Q: What does r2SCAN give for a B interstitial in PtSi (Pnma) (remark: not checked against measurements; the crystal distorts easily, so it may depend on the cell; a host atom left its site as it relaxed)?
A: The defect formation energy relative to the lowest-energy B site at the Pt-rich limit where a native defect becomes spontaneous is 1.99 eV, the defect formation energy relative to the lowest-energy B site at the Si-rich limit where a native defect becomes spontaneous is 2.06 eV and the relative formation energy of B (most stable site = 0) at chemical potentials midway between the two limits is 1.79 eV.

Task: estimate the HSE06 on r2SCAN geometries result for InGaZnO4 in the R3m structure with 6.25% Se occupancy of the O positions (dopant density 3.1×10²¹ cm⁻³) (crystal with Ga and Zn in separate layers, periodic array of neutral dopants, site beside 1 Ga and 3 Zn, at the undoped r2SCAN lattice, site symmetry 3m, no spin-orbit coupling) (remark: not checked against measurements; another form is close in energy, and other methods may prefer it; the valence band edge is ill-defined).
Answer: theoretical mean energy of the second-lowest impurity band in the gap (above the valence band edge) 0.52 eV, theoretical bottom of the second-lowest impurity band in the gap (above the valence band edge) 0.43 eV, theoretical top of the second-lowest impurity band in the gap (above the valence band edge) 0.99 eV, filling of the second-lowest impurity band in the gap 100 %, share on Se of the second-lowest impurity band in the gap 34 % and share on Se's neighbors of the second-lowest impurity band in the gap 17 %

Task: estimate the r2SCAN+rVV10 result for polar orthorhombic HfO2 whose cation sites are 6.25% La and 3.12% Si, with 1.56% of the O sites vacant to compensate (σ = 0, single SQS configuration, Hf29La2SiO63) (remark: a more distorted form of the stress-free polar phase is lower).
Answer: direction-averaged clamped-strain static permittivity 22.3, long-axis (a) static dielectric constant, strain-clamped 19.1, constant-strain static dielectric constant, b-axis component 24.4 and polar-axis (c) static dielectric constant, strain-clamped 23.3

Task: estimate the ωB97M-V//r2SCAN+rVV10 result for the etch reaction LaCl3(s) + CH4(g) → LaCl2(CH3)(g) + HCl(g) of bulk LaCl3 (P63/m) (remark: only r2SCAN+rVV10 has a lab check's verdict).
Answer: ΔE_rxn per atom removed (overall reaction) 6.53 eV

Task: estimate the r2SCAN+rVV10 result for Au/Cu(111) (single adatom, 1.5% biaxial tensile strain).
Answer: nearest-neighbour distance to Cu at the preferred adsorption site 2.50 Å, zad − z_top(clean) at the lowest-energy site 1.97 Å, Bader charge q in the most favorable site -0.34 e, magnitude of the adatom's Hirshfeld magnetic moment (spin only) at the lowest-energy site 0.00 μ_B and hcp−fcc hollow-site energy difference 0.020 eV

Q: What does r2SCAN-D4//ωB97X-D3(BJ) give for the gas-phase ion-pair formation e⁻ + CHF3 → CF3⁺ + H⁻ + e⁻ (remark: not checked against measurements)?
A: The thermochemical reaction threshold ΔE(0 K) is 12.70 eV.

Task: estimate the r2SCAN result for O-vacancy-assisted migration of O-site N in corundum (Al2O3) (path: the lowest for long-range travel, charge -1) (remark: a rival form or path lies close; a doubtful electronic state; not checked against measurements).
Answer: lowest principal value of the elastic dipole difference, saddle point minus orientation-averaged ground state (positive = expansive) 3.0 eV, intermediate principal value of the saddle-point elastic dipole tensor relative to the orientation-averaged ground state (positive = expansive) 10.1 eV and largest eigenvalue of ΔPij = Pij(saddle) − ⟨Pij(ground state)⟩ averaged over orientations (positive for lattice expansion) 13.7 eV

Q: What does RPBE//rev-vdW-DF2 give for the reaction Ti(N(CH3)2)(Cp)* → Ti(N(CH3)2)* + (Cp)* on N/Ti-terminated TiN(100)?
A: The activation energy (Ea) relative to the adsorbed reactant state is 2.75 eV.

Q: What does ωB97M-V//ωB97X-D3(BJ) give for the gas-phase dissociation SiMe3(NMe2)⁺ → SiMe2(NMe2) + CH3⁺ (remark: not checked against measurements)?
A: The reaction energy for dissociation at 0 K is 6.15 eV.

Q: What does r2SCAN+rVV10 give for 1L-GeS in the SnS-type phase (ε_zigzag = -2%, armchair axis fixed, relaxed from a polar configuration) (remark: not checked against measurements)?
A: The theoretical Eg is 1.86 eV.

Q: What does HSE06 on r2SCAN geometries (VASP) give for As_Ga at the (111) CTB in GaP (F-43m) (rotational twin, defect charge q = 0) (remark: not checked against measurements)?
A: The segregation energy at the site closest to the fault plane (negative = bound) is -0.049 eV and the minimum segregation energy among sites near the fault, negative if attractive is -0.129 eV.

Q: What does r2SCAN give for slip by 1/6[11-2] on the (111) plane in GaAs (F-43m) (glide set, εzz = +3% with z normal to the slip plane, energies as enthalpies at the resulting constant σzz) (remark: not checked against measurements)?
A: The γ_usf with in-plane atomic positions held fixed and relaxation along the plane normal is 1227 mJ/m², the fractional slip displacement at the energy maximum, relaxed only along the plane normal is 0.5, the ideal shear strength (atoms relaxed only normal to the slip plane) is 17.44 GPa and the generalised stacking fault energy at complete slip, with relaxation restricted to the normal direction is 39.9 mJ/m².

Q: What does HSE06 give for a Si interstitial in beta-Si3N4 (net spin moment: 0 μB for charge 0, 1 μB for charge -1) (remark: the spin is unsure)?
A: The ΔQ in the one-dimensional configuration coordinate diagram (0/-1) is 3.98 amu^½ Å and the peak atomic displacement for the 0/-1 charge-state pair is 0.65 Å.

Q: What does HSE06 on r2SCAN geometries give for ZnO (P63mc) with Mo on 2.78% of the Zn sites (1.2×10²¹ cm⁻³) (periodic array of neutral dopants, at the undoped r2SCAN lattice, site symmetry 3m, no spin-orbit coupling) (remark: not checked against measurements)?
A: The mean energy of the second-lowest minority-spin Mo d level in the conduction band (above the valence band edge) is 5.38 eV, the bottom of the second-lowest minority-spin Mo d level in the conduction band (above the valence band edge) is 5.31 eV, the top of the second-lowest minority-spin Mo d level in the conduction band (above the valence band edge) is 5.51 eV, the filling of the second-lowest minority-spin Mo d level in the conduction band is 0.0 % and the share on Mo of the second-lowest minority-spin Mo d level in the conduction band is 56 %.

Q: What does DLPNO-CCSD(T)/CBS//B3LYP-D4 plus ωB97M-V/SMD solvation give for the breaking of the Si–Br bond in SiH3-Br by aqueous HF2⁻ (associative pathway, 3 additional explicit waters, etchant concentration 1 mol/L) (remark: this method missed its lab check; no saddle was found, so a constrained structure stands in for it)?
A: The relative free energy of TS2 at 25 °C (Si-Br cleavage, separated reactants taken as zero) is -13.6 kJ mol⁻¹.

Task: estimate the LC-ωPBE-D3(BJ)/SMD//B3LYP-D4 result for the aqueous cleavage of the Si-O bond of Si(OH)3-OH by NH2OH (by its O) (associative pathway, 3 additional explicit waters, etchant concentration 1 mol/L) (remark: this method missed its lab check; in ωB97M-V/SMD it lies below a neighboring minimum, so is no barrier from that side).
Answer: ΔG(TS3, Si–O cleavage) vs. separated reactants at 25 °C 75.2 kJ mol⁻¹